Zr₂Al (I4/mcm, #140), uniaxial [100] strain of +4.5%, laterally clamped; EAM (force field); total energy per atom referenced to zero strain 12.06 meV atom⁻¹; axial stress under uniaxial loading (tensile positive) 3.751 GPa
Mg3Zn3S2Te3Se (Cm), +1% uniaxial strain along [010]; PET-OMat-S (machine-learned potential); total energy per atom referenced to zero strain 0.453 meV atom⁻¹; axial stress under uniaxial loading (tensile positive) 0.544 GPa
BaMgBiF (P4/nmm, #129), (001) biaxial strain, ε∥ = +2%, ε⊥ = 0; r2SCAN+D3(BJ); total energy per atom referenced to zero strain 6.697 meV atom⁻¹; direction-averaged in-plane stress σip (positive for tension) 1.936 GPa
zinc telluride (ZnTe) (P6₄22, #181), uniaxial [11̄00] strain of -2.4%, laterally clamped; DFT (PBEsol); total energy per atom referenced to zero strain 5.210 meV atom⁻¹; axial stress under uniaxial loading (tensile positive) -2.303 GPa